Calculated properties

formula, symmetry, theory, L* value, colour parameter a*, "CIELAB b* (+ yellow, − blue)", chroma C*
monoclinic Hf₄CuGe₄, C2/m, r2SCAN meta-GGA, 75, -1, 2, 2
triclinic KHg, P1̄, r2SCAN meta-GGA, 75, 3, 61, 61
Sc2RhSi2, P4/mbm, r2SCAN meta-GGA, 74, 0.00, -3, 3
monoclinic PtBi₃, P2₁/m, r2SCAN+rVV10, 83, 1, 4, 4
rhombohedral Co₃Ir₂, R3̄m, r2SCAN meta-GGA, 85, 2, 3, 4
orthorhombic Ag₃BS₄, Pmn2₁, r2SCAN meta-GGA, 43, 22, 9, 24
orthorhombic SrCuSn₂Se₄, Cmcm, r2SCAN+rVV10, 67, -3, -8, 9
monoclinic La₈PdGa₂, C2/m, r2SCAN meta-GGA, 84, -1, 2, 2